Simulation summary

* Rb2AuBr5 [#107]: r2SCAN+rVV10 nearest neighbours (Au–Br) 2.49 Å, nearest neighbours (Rb–Br) 3.55 Å
* Zr2NbPt9 [#123]: DFT (r2SCAN) states at the Fermi level 0.47 per eV per atom
* Sr2PdAuSb2 [P-6m2], 121Sb Mössbauer spectrum: r2SCAN+rVV10 mean isomer shift against InSb 1.58 mm/s
* ZrTi2InN [#123]: DFT (r2SCAN) colour CIELAB (L*) 78, colour CIELAB (a*) -3, colour CIELAB (b*) 1, colour CIELAB (C*) 4